formula & system & theory & remark & net spin on the atom (in its Voronoi cell) [electrons] \\
\hline
Si & vanadium at an interstitial site, charge 0, spin 5/2, about Td symmetry, nucleus: Si with 4 Si at 2.31 to 2.41 Å and 1 V at 2.49 Å, 2.49 Å from the atom with the most spin, mean of 4 alike & DD-PBE0 on HSE06 geometries & the ground state is unsure & 0.167 \\
4H-SiC & silicon on the carbon site, 4H polytype, charge +1, spin 1/2, on the quasi-cubic site of C, about C1 symmetry, nucleus: Si with 4 C at 1.88 to 1.91 Å, 4.8 Å from the atom with the most spin & r2SCAN on HSE06 geometries & - & 0.015 \\